Calculated properties

r²SCAN run on Zr2PdN [Cmcm] finished: real part of the dielectric function at 633 nm = -0.51, Im(ε) at 633 nm = 22
r²SCAN run on Mg3TaPd12 [P4/mmm, #123] finished: real part of the dielectric function at 633 nm = -6.3, Im(ε) at 633 nm = 29
r²SCAN run on Ti3MoZn2 [P4/mmm, #123] finished: real part of the dielectric function at 633 nm = 6.0, Im(ε) at 633 nm = 23
r²SCAN run on Pd2Ag4Au5 [C2/m, #12] finished: real part of the dielectric function at 633 nm = -9.9, Im(ε) at 633 nm = 11
r²SCAN run on Y2ScZrP4 [P2/m] finished: real part of the dielectric function at 633 nm = 9.7, Im(ε) at 633 nm = 8.9
r²SCAN run on Mg2CuAl [P4mm, #99] finished: real part of the dielectric function at 633 nm = -27, Im(ε) at 633 nm = 21
r²SCAN run on Pd2AgGa8 [C2/m, #12] finished: real part of the dielectric function at 633 nm = -18, Im(ε) at 633 nm = 31
r²SCAN run on BaSrAl2 [Amm2, #38] finished: real part of the dielectric function at 633 nm = 0.08, Im(ε) at 633 nm = 10
r²SCAN run on Fe3NiAl4 [P4/mmm, #123] finished: real part of the dielectric function at 633 nm = -2.1, Im(ε) at 633 nm = 21
r²SCAN run on Fe2Co [I4/mmm, #139] finished: real part of the dielectric function at 633 nm = -1.8, Im(ε) at 633 nm = 17
r²SCAN run on ScHfPdCu [F-43m, #216] finished: real part of the dielectric function at 633 nm = -4.9, Im(ε) at 633 nm = 7.6
r²SCAN run on Pt5Cu2Si [Pbam, #55] finished: real part of the dielectric function at 633 nm = -8.0, Im(ε) at 633 nm = 21
r²SCAN run on HfZrZn [I4mm] finished: real part of the dielectric function at 633 nm = 5.9, Im(ε) at 633 nm = 27
r²SCAN run on ScAlB3 [Cmcm, #63] finished: real part of the dielectric function at 633 nm = 4.5, Im(ε) at 633 nm = 15
r²SCAN run on NiPtCu [I4mm, #107] finished: real part of the dielectric function at 633 nm = -13, Im(ε) at 633 nm = 23
r²SCAN run on Ba2Cu4GaGe3 [P-4m2] finished: real part of the dielectric function at 633 nm = -6.5, Im(ε) at 633 nm = 11
r²SCAN run on YSc3Ir4 [P4/mmm, #123] finished: real part of the dielectric function at 633 nm = -9.3, Im(ε) at 633 nm = 11
r²SCAN run on Zr3Pt2In3 [P-62m, #189] finished: real part of the dielectric function at 633 nm = -1.8, Im(ε) at 633 nm = 24
r²SCAN run on ScMg2Pd2Ga [Pmc2_1, #26] finished: real part of the dielectric function at 633 nm = -9.0, Im(ε) at 633 nm = 18
r²SCAN run on MgPt2Ga [I4/mmm, #139] finished: real part of the dielectric function at 633 nm = -5.0, Im(ε) at 633 nm = 11
r²SCAN run on Ta3B2P [P6_3/mmc, #194] finished: real part of the dielectric function at 633 nm = 6.3, Im(ε) at 633 nm = 19
r²SCAN run on TaW5 [Cmmm] finished: real part of the dielectric function at 633 nm = -0.88, Im(ε) at 633 nm = 24
r²SCAN run on Sc4Co3Pt [R-3m] finished: real part of the dielectric function at 633 nm = 5.1, Im(ε) at 633 nm = 20
r²SCAN run on Ca8PdGa2 [C2/m] finished: real part of the dielectric function at 633 nm = -5.3, Im(ε) at 633 nm = 12